Calculated properties

Q: What does PBE give for GeO4Si in No. 18 (pressure: 8 GPa)?
A: The maximum first-shell Si–neighbour separation r_max is 1.829 Å and the volume change is -2.851 %.

Task: estimate the PBE result for NiPdSi2 in No. 31.
Answer: maximum first-shell Si–neighbour separation r_max 2.718 Å